Calculated properties

With r²SCAN, we obtain for Ca$_{2}$YCu$_{9}$ (P6$_{3}$/mmc) a cell volume per atom of 15.7 A^3/atom.